cubic potassium bismuthide (space group Fm-3m) by r2SCAN+rVV10 -> distance to the next valence band 0.00 eV
RbNaZrO3 (space group C2/c) by DFT (r2SCAN) -> distance to the next valence band 0.00 eV
KSrYWO6 (space group F-43m) by DFT (r2SCAN) -> distance to the next valence band 0.00 eV
Li4CdGe2S7 (space group Cc) by DFT (r2SCAN) -> distance to the next valence band 0.01 eV
Ba3SrN2F2 (space group Cm) by DFT (r2SCAN) -> distance to the next valence band 0.01 eV
FrBrCl3 (space group P1) by r2SCAN+rVV10 -> distance to the next valence band 0.04 eV
bismoclite (bismuthyl chloride) by r2SCAN+rVV10 -> distance to the next valence band 0.00 eV
NaYCdF6 (space group P3) by DFT (r2SCAN) -> distance to the next valence band 0.00 eV
Mg2TeSe (space group Cm) by r2SCAN+rVV10 -> distance to the next valence band 0.17 eV
CaAgSeF (space group P4/nmm) by DFT (r2SCAN) -> distance to the next valence band 0.00 eV
ZnSnO2 (space group C2/m) by DFT (r2SCAN) -> distance to the next valence band 0.11 eV
BaCaAs2O7 (space group P-1) by DFT (r2SCAN) -> distance to the next valence band 0.00 eV
Rb2TlMgF5 (space group Immm) by DFT (r2SCAN) -> distance to the next valence band 0.95 eV
Zn(H2SO4)2(HSO4)2 (space group P21/c) by r2SCAN+rVV10 -> distance to the next valence band 0.00 eV
Tl2BeF4 (space group Pnma) by DFT (r2SCAN) -> distance to the next valence band 0.00 eV
CaMgB14 (space group Imma) by DFT (r2SCAN) -> distance to the next valence band 0.11 eV